Simulation summary

Compound	Symmetry	Case	Functional	Remark	Result
ZrB2	P6/mmm	vacancy-mediated migration of Y, substituting for Zr, as a complex with a vacant Zr site	r2SCAN	-	Bader charge of Y (in the lowest state) 1.56 e; magnetic moment of Y (in the lowest state) 0 μB; relaxation volume (in the lowest state) 1.1 Å³; shortest Y-B distance (in the lowest state) 2.57 Å; shortest Y-Zr distance (in the lowest state) 3.17 Å
RuSi	Pm-3m	Y migration by the vacancy mechanism, on Si's site, paired with a vacancy of Si	r2SCAN	-	Bader charge of Y (at the transition state) 1.52 e; magnetic moment of Y (at the transition state) 0 μB; relaxation volume (at the transition state) 10.3 Å³; shortest Y-Ru distance (at the transition state) 2.48 Å; shortest Y-Si distance (at the transition state) 3.21 Å
NiAl	Pm-3m	Y_Ni center	r2SCAN	-	Bader charge of Y 1.16 e; magnetic moment of Y 0 μB; relaxation volume 21.6 Å³; shortest Y-Al distance 2.73 Å; shortest Y-Ni distance 2.84 Å
cubic Y2O3	-	Cu_Y center, charge state -2, at the Y site coordinated by 6 O at 2.25–2.33 Å	r2SCAN	-	Bader charge of Y (one atom 4.4 Å from the defect's centre) 2.19 e
Y_Ta in a-Ru37Ta37N26	-	mean of the per-site values	r2SCAN	a learned potential made the glass	Bader charge of Y 1.77 e; Bader volume of Y 13.3 Å³; magnetic moment of Y 0 μB; distance from Y to its nearest atom 2.24 Å